When rock-salt ScAs [Fm-3m] is calculated with DFT-r2SCAN, the bare conduction-electron plasma energy E_p is 2.60 eV, the lowest volume plasmon energy E_p is 0.63 eV, the extent of the optically clear region above the plasmon energy is 0.00 eV, the solar absorptance of an opaque sample is 58 %, the visible transmittance T_vis at a film thickness of 10 nm is 31 % and the absorptive part ε_2 of the interband dielectric function averaged from 800 to 2500 nm is 7.8.

When perovskite RhCaO3 is calculated with DFT-r2SCAN, the average Bader volume of Ca is 10.8 Å^3, the average Bader volume of Rh is 10.9 Å^3 and the average Bader volume of O is 11.5 Å^3.

When GdAuAl4Ge2 [R-3m] is calculated with DFT-r2SCAN, the bare conduction-electron plasma energy E_p is 3.69 eV, the lowest principal unscreened plasma frequency is 1.83 eV, the lowest volume plasmon energy E_p is 15.41 eV, the solar absorptance of an opaque sample is 51 %, the visible transmittance T_vis at a film thickness of 10 nm is 21 % and the hyperbolic bandwidth is 0.40 eV.

We ran DFT-r2SCAN on WMoCr2 [P4/mmm] and found that its density of states at the Fermi level is 0.46 per eV per atom.

When MgCaGeO4 olivine is calculated with DFT-r2SCAN, the band gap pressure coefficient is 33.1 meV/GPa, the calculated volumetric deformation potential of the energy gap is -3.43 eV, the calculated V(∂E_g^dir/∂V) is -3.18 eV and the bulk modulus B is 104 GPa.

When PtIr2NiLa6 [R3, No. 146] is calculated with DFT-r2SCAN, the average Bader volume of La is 28.4 Å^3, the average Bader volume of Ni is 27.0 Å^3, the average Bader volume of Ir is 34.3 Å^3 and the average Bader volume of Pt is 33.7 Å^3.

When Sr2CuP2 [C2/m] is calculated with DFT-r2SCAN, the formation energy from the elements is -1.0 eV/atom.

When LiSr4Mo3O12 [Im-3m] is calculated with r²SCAN+U, the energy above the convex hull is 11 meV atom⁻¹ and the crystal density is 5.49 g cm⁻³.

When Y6AsP2S3 [C2/m] is calculated with DFT-r2SCAN, the bulk modulus B is 91 GPa.

We ran DFT-r2SCAN on ZnRh9Ta2 [P4/mmm, No. 123] and found that its ρλ along the worst axis is 15.7 ×10⁻¹⁶ Ω m².

When Al3IrHf3Ge2 [P-62m, No. 189] is calculated with DFT-r2SCAN, the density of states at the Fermi level is 0.57 per eV per atom.

When LaRu2SiC [Cmcm] is calculated with DFT-r2SCAN, the formation energy from the elements is -0.6 eV/atom.

When Am2CuCsSe4 [Cmcm, No. 63] is calculated with r²SCAN+rVV10, the free-carrier plasma frequency is 1.30 eV, the root mean square (RMS) electron velocity on the Fermi surface is 1.70 ×10⁵ m/s, the ρλ is 54.4 ×10⁻¹⁶ Ω m², the lowest free-carrier plasma energy is 0.88 eV, the highest plasma frequency ω_p in any direction is 1.65 eV and the ρλ along the most favorable axis is 36.2 ×10⁻¹⁶ Ω m².

We ran DFT-HSE06 on C12H14FeN4O6 [P-1, No. 2] and found that its calculated direct band gap is 1.78 eV.

When BiYSr2O6 [P2_1/c, No. 14] is calculated with r²SCAN shifted to the HSE06 gap, the refractive index in the long-wavelength limit is 1.97, the high-frequency dielectric constant is 3.89, the refractive index at a wavelength of 589 nm is 2.02, the double refraction at long wavelengths is 0.013, the Δn at 589 nm is 0.013 and the ν_d is 26.

We ran r²SCAN+rVV10 on NaSeS2 [C2/c, No. 15] and found that its mean atomic volume is 24 Å³/atom.

When Pd4TaMg [C2/m, No. 12] is calculated with DFT-r2SCAN, the ρλ along the worst axis is 19.2 ×10⁻¹⁶ Ω m².

We ran DFT-r2SCAN on Y4As2PSe [P2/m, No. 10] and found that its phosphorus 3p band centre (filled states only, Fermi level at zero) is -3.10 eV, its number of 4p electrons per selenium atom in filled states is 4.7 and its selenium 4p band centre (filled states only, Fermi level at zero) is -4.79 eV.

When TiPaLi2Se4 [P2/m, No. 10] is calculated with DFT-r2SCAN, the calculated E_gap with SO coupling is 0.00 eV.

We ran r²SCAN+rVV10 on Ca2Ba2P2O [I4/mmm, No. 139] and found that its bulk/shear modulus ratio is 1.53, its longitudinal speed of sound is 5.03 km/s, its v_t is 2.97 km/s, its Debye-averaged speed of sound is 3.29 km/s, its Debye temperature (Θ_D) is 334 K and its amorphous limit of the lattice thermal conductivity is 0.71 W/(m·K).

We ran DFT-r2SCAN on Zn11MnHf [C2/m, No. 12] and found that its size of the spin moment per manganese atom with spin-orbit interaction included is 3.50 Bohr magnetons.

We ran r²SCAN+U on FeCoNiF6 [P4_2nm, No. 102] and found that its mean atomic volume is 12 Å³/atom.

We ran DFT-r2SCAN on PdCdK2F6 [Fm-3m, No. 225] and found that its mean atomic volume is 16 Å³/atom.

When NiYbC2 [Amm2, No. 38] is calculated with DFT-r2SCAN, the free-carrier plasma frequency is 2.33 eV, the root mean square (RMS) electron velocity on the Fermi surface is 1.31 ×10⁵ m/s, the ρλ is 20.1 ×10⁻¹⁶ Ω m², the lowest free-carrier plasma energy is 1.06 eV, the highest plasma frequency ω_p in any direction is 3.16 eV and the ρλ along the most favorable axis is 12.9 ×10⁻¹⁶ Ω m².

We ran DFT-r2SCAN on Ta6PbCs2Cl18 [R-3, No. 148] and found that its rigidity modulus is 12.1 GPa, its elastic modulus (E) is 30.7 GPa, its lateral contraction ratio ν is 0.26, its crystal density is 5.23 g cm⁻³, its bulk modulus B is 21.5 GPa and its Ranganathan–Ostoja-Starzewski anisotropy index is 0.90.

We ran r²SCAN+U+rVV10 on CuOHF [P2_1/c, No. 14] and found that its formation energy from the elements is -1.4 eV/atom.

When RuNaCs2Cl6 [P-3m1, No. 164] is calculated with r²SCAN+rVV10, the closest Ru–Cl contact distance is 2.39 angstrom, the closest Na–Cl contact distance is 2.67 angstrom and the closest Cs–Cl contact distance is 3.57 angstrom.

When Cd2KRbP2 [P-3m1, No. 164] is calculated with r²SCAN+rVV10, the average electron effective mass is 0.10 m0.

When K2SnS6H6 [R-3, No. 148] is calculated with r²SCAN+rVV10, the m_n* parallel to the (001) plane is 0.72 m0 and the conduction-band effective mass along c is 0.56 m0.

When the 193Ir Mössbauer spectrum of In9Ir2Ba [P6/mmm, No. 191] is calculated with DFT-r2SCAN, the Ir isomer shift δ (vs. Ir metal) is -0.53 mm/s.

We ran DFT-r2SCAN on Zn7Ag [Fm-3m, No. 225] and found that its closest Ag–Zn contact distance is 2.74 angstrom and its minimum Zn–Zn interatomic distance is 2.74 angstrom.

We ran DFT-r2SCAN on Ga2MnSc [Cmcm, No. 63] and found that its formation energy from the elements is -0.5 eV/atom.